Computed values

compound & symmetry & case & method & remark & result \\
\hline
Ni$_{7}$PdAu$_{6}$Al$_{2}$ & C2, no. 5 & - & PBEsol & - & calculated band gap 0.00 eV \\
Hf$_{3}$Zr$_{3}$GaBi$_{2}$ & P$\bar{6}$2m, no. 189 & - & SCAN & - & volume 21.9 Å³ per atom \\
Li$_{7}$Mg$_{5}$Ni$_{4}$Ag$_{2}$ & Cm, no. 8 & - & r2SCAN & - & formation energy 0.03 eV per atom \\
BaSrMg2Bi4 & I4mm & Sb substituting for Bi (site 2 of 3), 1 in 20 & HISS & doubtful: the k-points may have missed a band edge, or a crossing of bands & calculated widest gap near the Fermi level 0.228 eV; calculated gap between filled and empty levels 0.228 eV \\
HfV2Ga4 & I4/mmm & (101) surface, 4.0 Å film & vdW-DF3-opt1 & - & density of states within about 0.2 eV of the Fermi level 1.050 states/eV per atom \\
HfSnGeSiO$_{8}$ & Imm2, no. 44 & - & LDA & - & electron effective mass 0.30 electron masses \\
Sr2SiO4 & Fddd & (010) surface, 10.2 Å film & r2SCAN & - & ionization energy 4.99 eV \\
Y$_{2}$Se$_{3}$S & P1, no. 1 & - & PBEsol & - & shear modulus (Hill average) 23.31 GPa; Young's modulus (Hill average) 62.70 GPa; energy of mixing from YS2 and YSe2 in the C2/m structure 18.49 meV/atom; Poisson's ratio (Hill average) 0.345; longitudinal speed of sound in a polycrystal 4.438 km/s; transverse speed of sound in a polycrystal 2.159 km/s \\
MgSn$_{3}$PbSe$_{5}$ & Cm, no. 8 & - & HSE06 & - & energy of mixing from MgPb4Se5 and MgSn4Se5 in the C2/m structure 1.233 meV/atom \\
Sr$_{2}$CuF$_{8}$ & C2/m, no. 12 & - & r2SCAN0 & - & calculated band gap 1.83 eV \\
MgY$_{2}$Au & P4/mmm, no. 123 & (1 1 0) face, 7.8 Å slab & r2SCAN+D3(BJ)-ATM & - & surface energy 1.21 J/m² \\
Ce$_{2}$CuPtIn & Pmc2$_{1}$, no. 26 & - & r2SCAN+D3(BJ)-ATM+SOC & doubtful: the average over energy may be far from the value at the Fermi level itself, and can even change the other way & density of states within about 0.4 eV of the Fermi level 2.956 states/eV per atom \\
Ag$_{3}$Sn & Imm2, no. 44 & (1 0 0) face, 6.3 Å slab & r2SCAN & - & work function 3.90 eV \\
Sr$_{2}$Rh$_{4}$NiSb$_{3}$ & P$\bar{4}$m2, no. 115 & neutral $\mathrm{V_{Sb}}$ center (4-fold site), 30-atom supercell, elemental reference states & PET-OMat-S (machine-learned potential) & - & formation energy 2.65 eV \\
Ti$_{5}$Al$_{2}$CN$_{2}$ & R$\bar{3}$m, no. 166 & neutral $\mathrm{V_{Ti}}$ center (next to 3 N), periodic cell with 40 atoms & r2SCAN & - & density of states within about 0.4 eV of the Fermi level 0.413 states/eV per atom \\
ScPd$_{2}$Sn & - & film, in (10$\bar{1}$0) orientation,, around 12 Å in thickness, indices relative to the ordered structure's axes, outermost Pd exchanged for Ag & HSE06 & - & work function 3.66 eV \\
MgZrAg & P4/nmm, no. 129 & - & rMS-RPBEl & - & density of states within about 0.2 eV of the Fermi level 0.357 states/eV per atom \\
InAu$_{2}$Bi & Pmmn, no. 59 & $\mathrm{Pb_{In}}$ center, 1 of 8 replaced & r2SCAN+SOC & - & density of states within about 0.4 eV of the Fermi level 0.372 states/eV per atom \\
ScRuSi & P-62m & (10-10) surface, 11.9 Å film & HSE06 & - & density of states within about 0.2 eV of the Fermi level 0.270 states/eV per atom \\
CsBiN & C2/m & As substituting for N, 1 in 8 & optPBE-vdW & - & density of states within about 0.4 eV of the Fermi level 0.580 states/eV per atom \\
La$_{3}$IrNi$_{2}$Sn$_{3}$ & P$\bar{6}$2m, no. 189 & (10$\bar{1}$0) face, 12.8 Å slab & BEEF-vdW & doubtful: it includes the strain energy of another functional's geometry & surface energy 1.09 J/m² \\
Pd$_{7}$InSb$_{2}$As$_{2}$ & C2/m, no. 12 & $\mathrm{P_{As}}$ center, 1 of 8 replaced & r2SCAN & - & density of states within about 0.4 eV of the Fermi level 0.326 states/eV per atom \\
CuC2N3 & Cmcm & Pd substituting for Cu, 1 in 6 & LDA & doubtful & net spin moment of the cell 0.113 μB; largest spin moment on one atom 0.066 μB \\
TiMoSe$_{4}$ & C2/m, no. 12 & nanosheet, 1L nanosheet & HSE03 & - & density of states within about 0.2 eV of the Fermi level 0.344 states/eV per atom \\